DFT results

## Re1 Te4 V1, two-dimensional (2D) nanosheet
DFT (LDA) results
CBM depth below vacuum: 4.34 eV

## Bi2Br2ClI3, sheet
PBE+D3 results
remark: doubtful
CBM depth below vacuum: 4.00 eV

## BP, sheet
PW91 results
CBM depth below vacuum: 4.25 eV

## S1 Se1 W1, two-dimensional (2D) nanosheet, biaxial in-plane strain ε = -1%
SCAN results
remark: doubtful
CBM depth below vacuum: 3.98 eV

## ordered Mo₀.₅W₀.₅STe, two-dimensional (2D) nanosheet
DFT-PBE results
remark: doubtful
CBM depth below vacuum: 3.22 eV

## Cl1 Sc1 Te1, two-dimensional (2D) nanosheet, at the lattice parameters of GaTeCl
DFT-PBE results
CBM depth below vacuum: 5.16 eV

## O3 Tl4, two-dimensional (2D) nanosheet, biaxial in-plane strain ε = -1%
DFT (LDA) results
CBM depth below vacuum: 3.86 eV

## I1 O3, two-dimensional (2D) nanosheet
vdW-DF-C09 results
CBM depth below vacuum: 6.81 eV

## ordered Sn₀.₅Si₀.₅S₀.₅Se₁.₅, two-dimensional (2D) nanosheet, at the lattice parameters of SnGeSSe₃
DFT-r2SCAN results
remark: doubtful
CBM depth below vacuum: 5.66 eV

## Hf1 Pt1 Se4, two-dimensional (2D) nanosheet
PW91 results
CBM depth below vacuum: 4.69 eV

## SnSSe, sheet
PBE+D3(BJ) results
remark: doubtful
CBM depth below vacuum: 5.03 eV

## ordered Sb₂S₁.₅Se₁.₅, two-dimensional (2D) nanosheet, biaxial in-plane strain ε = +2%
DFT-PBEsol results
remark: doubtful
CBM depth below vacuum: 4.64 eV

## ordered In₀.₅Ga₀.₅Se, two-dimensional (2D) nanosheet, at the lattice parameters of InGaS₂
LAK results
remark: doubtful
CBM depth below vacuum: 3.33 eV

## Hf1 S2, two-dimensional (2D) nanosheet, biaxial in-plane strain ε = +1.5%
MS2 results
CBM depth below vacuum: 5.05 eV

## TiSTe, sheet, +3% biaxial strain in its plane
PBE+SOC results
remark: doubtful
CBM depth below vacuum: 4.94 eV

## MgIn2Se4, sheet
DFT-PBEsol results
CBM depth below vacuum: 4.54 eV

## ordered Hf₀.₇₅Zr₀.₂₅Se₂, two-dimensional (2D) nanosheet, biaxial in-plane strain ε = +1.5%
DFT-PBE results
CBM depth below vacuum: 4.99 eV

## BiScSeTe2, sheet
DFT (LDA) results
CBM depth below vacuum: 4.94 eV

## Ca1 Cd1 Cl4, two-dimensional (2D) nanosheet, in-plane uniaxial ε = +3%, ⊥ shortest lattice translation
DFT-r2SCAN results
CBM depth below vacuum: 3.77 eV

## Hf1 Se2, two-dimensional (2D) nanosheet
DFT-PBEsol results
CBM depth below vacuum: 5.03 eV

## SnSe2, sheet
DFT-PBE results
CBM depth below vacuum: 5.35 eV

## S1 Se5 Sn3, two-dimensional (2D) nanosheet, biaxial in-plane strain ε = +2%
DFT-PBEsol results
remark: doubtful
CBM depth below vacuum: 5.31 eV

## I4 Pb1 Sn1, two-dimensional (2D) nanosheet
DFT-PBE results
CBM depth below vacuum: 3.96 eV

## ordered InSe₀.₅S₀.₅, two-dimensional (2D) nanosheet
DFT-PBEsol results
remark: doubtful
CBM depth below vacuum: 4.52 eV

## Bi1 Sb1 Sn1 Te4, two-dimensional (2D) nanosheet
DFT-PBE results
CBM depth below vacuum: 4.43 eV

## Bi2 S3, two-dimensional (2D) nanosheet
PBE+D3(BJ) results
CBM depth below vacuum: 5.28 eV

## ordered MoS₁.₅Te₀.₂₅Se₀.₂₅, two-dimensional (2D) nanosheet, biaxial in-plane strain ε = +3%
DFT-HSE06 results
remark: doubtful
CBM depth below vacuum: 4.69 eV

## O3 Sb2, two-dimensional (2D) nanosheet
DFT-PBEsol results
CBM depth below vacuum: 2.80 eV

## S2 V1, two-dimensional (2D) nanosheet, at the lattice parameters of NbS₂
BLYP results
CBM depth below vacuum: 5.62 eV

## ordered Hg₀.₅Zn₀.₅Br₂, two-dimensional (2D) nanosheet, at the lattice parameters of CdZnBr₄
DFT-PBE results
CBM depth below vacuum: 4.65 eV

## Mo1 S2, two-dimensional (2D) nanosheet
DFT-PBEsol results
CBM depth below vacuum: 4.08 eV

## HgCl2, sheet, on the lattice of CdCl2
DFT (LDA) results
CBM depth below vacuum: 4.63 eV